- ordered PbZr₀.₅Ti₀.₅O₃ [#123]: r2SCAN mean atomic volume 13.3 Å3/atom